Computed values

r²SCAN run on ZrGaSe in P4/nmm, P_{Se} defect, substituted fraction x = 1/8 finished: substitution energy E_sub = 0.70 eV
r²SCAN run on SbTe in P-3m1, P_{Sb} defect (site 2 of 3), substituted fraction x = 1/24 (remark: doubtful: it includes the strain energy of another functional's geometry) finished: substitution energy E_sub = 0.89 eV